DFT results

formula & symmetry & system & method & remark & result \\
\hline
gaseous SiF3Cl & - & - & PBE0-D3(BJ) & - & central-atom-to-ligand Si-F distance 1.566 Å; central-atom-to-ligand Si-Cl distance 2.000 Å; q(Si) of the central atom, IAO 1.92 e; q(Si) of the central atom from Bader analysis 3.26 e \\
appearance of I⁺ from gaseous SnOI2 under electron impact (co-products: SnOI + 2 e⁻) & - & - & ωB97M-V//ωB97X-D3(BJ) & not checked against measurements & thermodynamic energy threshold E_thr at 0 K 11.96 eV \\
VCl2 & C2/m & - & RPBE//rev-vdW-DF2 & open d shells are described poorly without a U; on a k-mesh that can miss the band edges & computed Eg 1.5 eV \\
HfZrO4 & Pc & La at the Hf position, polar orthorhombic phase, Hf and Zr in alternate (001) planes, charge 0, spin 1/2, about C1 symmetry, nucleus: O with 2 Hf at 2.05 to 2.13 Å and 1 Zr at 2.17 Å, 2.7 Å from the atom with the most spin & HSE06 & a lower, rearranged state exists; the defect's images may have set the spin's place & ¹⁷O principal hyperfine coupling constant (smallest in magnitude) 0.35 MHz; ¹⁷O A-tensor eigenvalue of intermediate magnitude 0.53 MHz; ¹⁷O principal hyperfine coupling constant (largest in magnitude) -18.0 MHz; A_iso^core(¹⁷O) 5.12 MHz \\
gas-phase dissociative ionization e⁻ + Mo(Me-amd) → Mo + Me-amd⁺ (rearranged) + 2 e⁻ & - & Me-amd: N,N'-dimethylacetamidinato & r²SCAN-D4//ωB97X-D3(BJ) & not checked against measurements & thermodynamic energy threshold E_thr at 0 K 10.74 eV \\
an O vacancy holding one H in amorphous In-Ga-Zn oxide (In:Ga:Zn = 1:1:4) & - & Fermi level at the conduction band minimum, against ½O2 and ½H2 & HISS & a learned potential made the glass; not checked against measurements; some of its traps are shallow in r2SCAN, and may ionise in a larger cell & σ(E_f) over sites, q = -1 0.50 eV \\
gas-phase reaction N(CH3)3 → N(CH3)2 + CH3 & - & - & a collision-limit estimate on r²SCAN-D4//PBE0-D3(BJ) with Lindemann falloff & not checked against measurements & common logarithm of an upper bound to k in s⁻¹ at 300 °C, N2 bath gas at 100 Pa -6.7 \\
reaction Rh(cod)(Cp)* → Rh(cyclo[CCHCHCHCH])(cod)* + H* on Rh(111) precovered with 1.3 (Cp) per nm² & - & 1.57 nm² cell, cod: 1,5-cyclooctadiene & optB88-vdW//rev-vdW-DF2 & the same calculation in rev-vdW-DF2 missed its lab check on clean surfaces' barriers; any barrier to entering the layer is left out & TS energy vs. gas-phase reactant -0.99 eV \\
regular Si-O bond near the interface of SiO2 on Si0.75Ge0.25(001) strained to Si & - & 0.6 Å into the Si0.75Ge0.25 from interface 1, total charge 0, reaction: Si-O + H2 → Si-H + H-O & r²SCAN+rVV10 & one path at one site in one model; not checked against measurements & activation energy of the reverse reaction 0.60 eV \\
the gas-phase dissociative ionization e⁻ + Mo(NtBu)2(NH2)2 → Mo(NtBu)(NH2)2⁺ + NtBu + 2 e⁻ & - & - & PBE0-D3(BJ)//ωB97X-D3(BJ) & not checked against measurements & thermodynamic energy threshold E_thr at 0 K 10.81 eV \\
gas-phase reaction BH2(NH2) → BH(NH2) + H & - & - & a collision-limit estimate on ωB97M-V//PBE0-D3(BJ) & not checked against measurements & upper bound on log10(k∞/s⁻¹) at 200 °C -32.4; upper bound on log10(k∞/s⁻¹) at 300 °C -23.8; upper bound on log10(k∞/s⁻¹) at 400 °C -17.7 \\
the reaction Al(N(CH3)2)Cl2* → Al(N(CH3)2)Cl* + Cl* on Al-terminated Al3Ta(110) & - & - & optB88-vdW//rev-vdW-DF2 & the same calculation in rev-vdW-DF2 missed its lab check; the top lies below the separated reactants or products & forward barrier Ea,fwd, referenced to the adsorbed reactant 0.48 eV; TS energy vs. gas-phase reactant -2.26 eV \\